triclinic C₂₂H₁₈ (No. 2) / r²SCAN+rVV10 / electron density-of-states effective mass 2.5 m_0 / conduction band effective density of states Nc at 300 K 1e+20 per cm³ / energy separation to the next conduction band 0.63 eV / hole effective mass mp* 7.3 m_0 / hole DOS effective mass 9.7 m_0 / valence band effective density of states Nv at 300 K 7.5e+20 per cm³
tetragonal TaRh₂Si (No. 139) / DFT (r2SCAN) / enthalpy of formation -0.66 eV atom⁻¹
L10-ordered GaMn / DFT (r2SCAN) / imaginary part of the interband dielectric function at 0.5 eV 38 / imaginary part of the interband dielectric function at 0.75 eV 50 / imaginary part of the interband dielectric function at 1 eV 39 / imaginary part of the interband dielectric function at 1.25 eV 28 / imaginary part of the interband dielectric function at 1.5 eV 21 / imaginary part of the interband dielectric function at 2 eV 17
monoclinic CuAgLiF₆ (No. 15) / hybrid DFT (HSE06) / computed direct band gap 2.67 eV